Q: What does r²SCAN+rVV10 give for AlSiSe (space group R3̄m)?
A: The highest phonon frequency ω_max is 504 1/cm, the phonon band centre is 258 1/cm, the first-moment Debye temperature is 494 K, the maximum phonon gap is 53 1/cm, the E_ZPE is 47.9 meV/atom and the mass-specific isochoric heat capacity at 298 K is 0.479 J/(g K).

Experiment gives GeS2 (amorphous) a Debye temperature of 170 K (low-temperature limit).
Task: estimate the r²SCAN+rVV10 result for beta-GeS₂.
Answer: highest phonon frequency ω_max 455 1/cm, phonon band centre 237 1/cm, first-moment Debye temperature 454 K, maximum phonon gap 87 1/cm, E_ZPE 44.0 meV/atom and mass-specific isochoric heat capacity at 298 K 0.478 J/(g K)

Q: What does DFT-r2SCAN give for BaGeB₂O₆ (space group R3̄)?
A: The highest phonon frequency ω_max is 1390 1/cm, the highest LO phonon frequency at Γ is 1390 1/cm, the phonon band centre is 528 1/cm, the first-moment Debye temperature is 1013 K, the maximum phonon gap is 206 1/cm and the E_ZPE is 98.2 meV/atom.

Task: estimate the DFT-r2SCAN result for AgAsS (space group Pnma) (remark: may be too low, without LO-TO splitting).
Answer: highest phonon frequency ω_max 394 1/cm

Task: estimate the DFT-r2SCAN result for MgGeS₃O₁₂ (space group R3c).
Answer: highest phonon frequency ω_max 1384 1/cm

Q: What does r²SCAN+U give for CoTlCl₃ (space group P6₃/mmc) (remark: has imaginary modes; may be too low, without LO-TO splitting)?
A: The highest phonon frequency ω_max is 283 1/cm.

Task: estimate the DFT-r2SCAN result for Tc₂SrO₈ (space group R3̄).
Answer: highest phonon frequency ω_max 988 1/cm, highest LO phonon frequency at Γ 988 1/cm, phonon band centre 381 1/cm, first-moment Debye temperature 731 K, maximum phonon gap 505 1/cm and E_ZPE 70.8 meV/atom

Q: What does DFT-r2SCAN give for SrHf₄As₆O₂₄ (space group R3̄)?
A: The highest phonon frequency ω_max is 1034 1/cm, the highest LO phonon frequency at Γ is 1034 1/cm, the phonon band centre is 397 1/cm, the first-moment Debye temperature is 762 K, the maximum phonon gap is 294 1/cm and the E_ZPE is 73.8 meV/atom.

Task: estimate the r²SCAN+U result for TiMn₂O₆ (space group P3̄1m).
Answer: highest phonon frequency ω_max 774 1/cm, phonon band centre 424 1/cm, first-moment Debye temperature 813 K, maximum phonon gap 14 1/cm, E_ZPE 78.8 meV/atom and mass-specific isochoric heat capacity at 298 K 0.624 J/(g K)

Task: estimate the r²SCAN+U result for CoCs₂O₃ (space group Cmce).
Answer: highest phonon frequency ω_max 723 1/cm, highest LO phonon frequency at Γ 723 1/cm, phonon band centre 244 1/cm, first-moment Debye temperature 469 K, maximum phonon gap 229 1/cm and E_ZPE 45.4 meV/atom

Task: estimate the DFT-r2SCAN result for rhombohedral GaLaO₃ (space group R3̄c).
Answer: highest phonon frequency ω_max 719 1/cm, phonon band centre 313 1/cm, first-moment Debye temperature 600 K, maximum phonon gap 31 1/cm, E_ZPE 58.2 meV/atom and mass-specific isochoric heat capacity at 298 K 0.392 J/(g K)

In experiments on BeF2 (amorphous), the Debye temperature is 390 K (low-temperature limit).
Q: What does DFT-r2SCAN give for alpha-quartz-type BeF₂?
A: The highest phonon frequency ω_max is 995 1/cm, the highest LO phonon frequency at Γ is 995 1/cm, the phonon band centre is 463 1/cm, the first-moment Debye temperature is 889 K, the maximum phonon gap is 58 1/cm and the E_ZPE is 86.2 meV/atom.

Task: estimate the r²SCAN+U+rVV10 result for Mo₂K₃Br₉ (space group P6₃/m).
Answer: highest phonon frequency ω_max 258 1/cm and highest LO phonon frequency at Γ 256 1/cm

Q: What does DFT-r2SCAN give for ZnRb₂H₄ (space group Pnma)?
A: The highest phonon frequency ω_max is 1560 1/cm, the phonon band centre is 536 1/cm, the first-moment Debye temperature is 1029 K, the maximum phonon gap is 674 1/cm, the E_ZPE is 99.7 meV/atom and the mass-specific isochoric heat capacity at 298 K is 0.467 J/(g K).

Q: What does DFT-r2SCAN give for β-Ga2Se3 (space group Cc)?
A: The highest phonon frequency ω_max is 298 1/cm, the highest LO phonon frequency at Γ is 298 1/cm, the phonon band centre is 159 1/cm, the first-moment Debye temperature is 305 K, the maximum phonon gap is 20 1/cm and the E_ZPE is 29.6 meV/atom.

Task: estimate the r²SCAN+rVV10 result for CaSb₄Te₇ (space group P3̄m1).
Answer: highest phonon frequency ω_max 228 1/cm, highest LO phonon frequency at Γ 228 1/cm, phonon band centre 96 1/cm, first-moment Debye temperature 185 K, maximum phonon gap 0 1/cm and E_ZPE 17.9 meV/atom

Task: estimate the DFT-r2SCAN result for V₂Mg₂O₇ (space group P1̄).
Answer: highest phonon frequency ω_max 1052 1/cm, highest LO phonon frequency at Γ 1051 1/cm, phonon band centre 412 1/cm, first-moment Debye temperature 790 K, maximum phonon gap 126 1/cm and E_ZPE 76.6 meV/atom

Q: What does r²SCAN+U give for NbMnBa₂O₆ (space group C2/c)?
A: The highest phonon frequency ω_max is 776 1/cm, the phonon band centre is 305 1/cm, the first-moment Debye temperature is 585 K, the maximum phonon gap is 49 1/cm, the E_ZPE is 56.7 meV/atom and the mass-specific isochoric heat capacity at 298 K is 0.393 J/(g K).

Q: What does DFT-r2SCAN give for Mn₂Ba₂As₂O (space group C2/m)?
A: The highest phonon frequency ω_max is 526 1/cm, the highest LO phonon frequency at Γ is 526 1/cm, the phonon band centre is 161 1/cm, the first-moment Debye temperature is 308 K, the maximum phonon gap is 195 1/cm and the E_ZPE is 29.9 meV/atom.

Task: estimate the r²SCAN+U result for murdochite-type MnNi₆O₈ (space group Fm3̄m).
Answer: highest phonon frequency ω_max 641 1/cm, highest LO phonon frequency at Γ 634 1/cm, phonon band centre 353 1/cm, first-moment Debye temperature 677 K, maximum phonon gap 0 1/cm and E_ZPE 65.6 meV/atom

Q: What does DFT-r2SCAN give for Mo₂Zn₃O₉ (space group P2₁/m)?
A: The highest phonon frequency ω_max is 1006 1/cm, the highest LO phonon frequency at Γ is 1006 1/cm, the phonon band centre is 357 1/cm, the first-moment Debye temperature is 684 K, the maximum phonon gap is 146 1/cm and the E_ZPE is 66.3 meV/atom.

Task: estimate the DFT-r2SCAN result for Re₂Ba₆ON₆ (space group R3̄).
Answer: highest phonon frequency ω_max 909 1/cm, phonon band centre 223 1/cm, first-moment Debye temperature 427 K, maximum phonon gap 408 1/cm, E_ZPE 41.4 meV/atom and mass-specific isochoric heat capacity at 298 K 0.252 J/(g K)

Q: What does DFT-r2SCAN give for Ho2S3 (space group Pnma)?
A: The highest phonon frequency ω_max is 348 1/cm, the phonon band centre is 190 1/cm, the first-moment Debye temperature is 364 K, the maximum phonon gap is 11 1/cm, the E_ZPE is 35.3 meV/atom and the mass-specific isochoric heat capacity at 298 K is 0.270 J/(g K).

Q: What does DFT-r2SCAN give for Ba₃B₂O₆ (space group R3̄c)?
A: The highest phonon frequency ω_max is 1292 1/cm and the highest LO phonon frequency at Γ is 1292 1/cm.